Task: estimate the r²SCAN result for Gd₃Pd₅RhIn₃ (space group Imm2, no. 44).
Answer: E_form -0.79 eV atom⁻¹

Q: What does BEEF-vdW give for C₂HgN₂Se₂ (space group P2₁/c, no. 14)?
A: The E_form is 0.32 eV atom⁻¹.

Q: What does PET-OMat-S (machine-learned potential) give for In₃GaPSb₃ (space group Pm, no. 6)?
A: The E_form is -0.11 eV atom⁻¹.

Task: estimate the r²SCAN result for Ca4Sn2Te7Se (space group Pm).
Answer: E_form -1.11 eV atom⁻¹

Q: What does GGA-PBEsol give for Mg₂SnGeO₆ (space group C2/m, no. 12)?
A: The E_form is -2.05 eV atom⁻¹.

Q: What does r²SCAN give for Ga₃Al₂N₄As (space group R3m, no. 160)?
A: The E_form is -0.77 eV atom⁻¹.

Task: estimate the GGA-PBEsol result for Pb₇SnSe₈ (space group Fm3̄m, no. 225).
Answer: E_form -0.53 eV atom⁻¹

Task: estimate the BEEF-vdW result for TaNi₂ (space group P6/mmm, no. 191).
Answer: E_form -0.16 eV atom⁻¹